First-principles data

| compound | space group | system | method | result |
|---|---|---|---|---|
| Ge$_5$SnSe$_4$Te$_2$ | Pmm2, orthorhombic | - | DFT-r2SCAN | enthalpy of formation 0.07 eV/atom |
| Si$_2$H$_4$O$_2$SSe | Pc, monoclinic | under an applied pressure of 2 GPa | rVV10 | mean atomic volume 13.2 Å³/atom |